Al6Pt3Co [P3m1, no. 156], biaxially strained by +1.6% in the (0001) plane
functional: EAM (force field)
elastic strain energy: 3.371 meV atom⁻¹
average in-plane normal stress (+ tensile, − compressive): 2.038 GPa

Al2PAs [Cm], +0.8% biaxial strain in the (001) plane
functional: GFN1-xTB (tight binding)
elastic strain energy: 1.197 meV atom⁻¹
average in-plane normal stress (+ tensile, − compressive): 1.097 GPa

GeSi3 [C2], -1.5% biaxial strain in the (001) plane
functional: PBE
elastic strain energy: 5.042 meV atom⁻¹
average in-plane normal stress (+ tensile, − compressive): -2.392 GPa

Zn3CdS2Te2 [P-4m2, no. 115], biaxially strained by -0.8% in the (001) plane
functional: Stillinger-Weber (force field)
elastic strain energy: 1.076 meV atom⁻¹
average in-plane normal stress (+ tensile, − compressive): -0.871 GPa

coesite (SiO2) [C2/c], +2.25% biaxial strain in the (001) plane, other dimensions held
functional: BKS (force field)
elastic strain energy: 11.23 meV atom⁻¹
average in-plane normal stress (+ tensile, − compressive): 6.805 GPa

Al2GaInN4 [P-42m, no. 111], +1% uniaxial strain parallel to [100]
functional: PBE
elastic strain energy: 0.560 meV atom⁻¹
stress along the uniaxial loading direction (positive for tension): 1.549 GPa

MoSiC2 [P-4m2, no. 115], biaxially strained by +2% in the (001) plane
functional: PET-OMat-S (machine-learned potential)
elastic strain energy: 6.334 meV atom⁻¹
average in-plane normal stress (+ tensile, − compressive): 4.084 GPa

Zr2PbBaO6 [Pmm2, no. 25], +1% uniaxial strain parallel to [010]
functional: PBEsol
elastic strain energy: 0.978 meV atom⁻¹
stress along the uniaxial loading direction (positive for tension): 2.203 GPa

TaLaBa2O6 [R-3, no. 148], biaxially strained by +3% in the (0001) plane
functional: PBEsol
elastic strain energy: 19.95 meV atom⁻¹
average in-plane normal stress (+ tensile, − compressive): 6.699 GPa

alpha-cristobalite-like carbon dioxide, +1.5% uniaxial strain parallel to [001]
functional: PET-OMAD-S+D3(BJ) (machine-learned potential)
elastic strain energy: 1.010 meV atom⁻¹
stress along the uniaxial loading direction (positive for tension): 2.899 GPa

Ag2K2SeTe [P4mm, no. 99], biaxially strained by -1% in the (001) plane
functional: PBEsol
elastic strain energy: 1.076 meV atom⁻¹
average in-plane normal stress (+ tensile, − compressive): -0.477 GPa

Cd2B2O5 (cadmium pyroborate) [P-1, no. 2], biaxially strained by +1% in the (010) plane
functional: PET-OMAD-S (machine-learned potential)
elastic strain energy: 1.124 meV atom⁻¹
average in-plane normal stress (+ tensile, − compressive): 1.522 GPa

GeHf5N8 [I-4, no. 82], biaxially strained by -1.5% in the (001) plane
functional: PET-OMat-S (machine-learned potential)
elastic strain energy: 2.637 meV atom⁻¹
average in-plane normal stress (+ tensile, − compressive): -1.530 GPa

elpasolite cesium sodium indium chloride, +1.6% (001) biaxial strain, out-of-plane dimension fixed
functional: PET-OMAD-S+D3(BJ) (machine-learned potential)
elastic strain energy: 2.632 meV atom⁻¹
average in-plane normal stress (+ tensile, − compressive): 0.909 GPa

TiWNb2O8 [Pm, no. 6], biaxially strained by -0.8% in the (001) plane
functional: PBE
remark: doubtful
elastic strain energy: 1.422 meV atom⁻¹

cubic SrTiO3 [Pm-3m], -1.2% uniaxial strain along [111]
functional: SevenNet-0 (machine-learned potential)
elastic strain energy: 1.364 meV atom⁻¹
stress along the uniaxial loading direction (positive for tension): -2.977 GPa

InSc2Y3N6 [Cm, no. 8], biaxially strained by +1% in the (001) plane
functional: SevenNet-l3i5 (machine-learned potential)
elastic strain energy: 2.806 meV atom⁻¹
average in-plane normal stress (+ tensile, − compressive): 3.287 GPa

MgZnCl4 [C2/m], +0.8% biaxial strain in the (100) plane
functional: LDA
remark: doubtful: it includes the strain energy of another functional's geometry
elastic strain energy: 4.509 meV atom⁻¹

GaInCu2O4 [P2/m, no. 10], -1% uniaxial strain parallel to [100]
functional: LDA
elastic strain energy: 0.726 meV atom⁻¹
stress along the uniaxial loading direction (positive for tension): -1.771 GPa

TaBiSr2O6 [R-3, no. 148], biaxially strained by +1% in the (0001) plane
functional: PBEsol
elastic strain energy: 2.374 meV atom⁻¹
average in-plane normal stress (+ tensile, − compressive): 2.768 GPa

Ge2SSe, sheet, +4% uniaxial strain along a shortest lattice vector
functional: PBEsol
elastic strain energy: 7.057 meV atom⁻¹
in-plane uniaxial stress (+ tensile, − compressive): 1.541 N/m

θ-Al2O3 [C2/m], -1% biaxial strain in the (001) plane
functional: SevenNet-0+D3(BJ) (machine-learned potential)
elastic strain energy: 2.035 meV atom⁻¹
average in-plane normal stress (+ tensile, − compressive): -3.433 GPa

HfZrN2 [P-6m2], -2.4% biaxial strain in the (0001) plane
functional: PET-MAD-S 1.6 (machine-learned potential)
elastic strain energy: 22.69 meV atom⁻¹
average in-plane normal stress (+ tensile, − compressive): -13.76 GPa

Ta2O5 (tantalum pentoxide) [Cmmm, no. 65], biaxially strained by -3.6% in the (001) plane
functional: PET-MAD-S 1.6 (machine-learned potential)
elastic strain energy: 69.77 meV atom⁻¹
average in-plane normal stress (+ tensile, − compressive): -25.03 GPa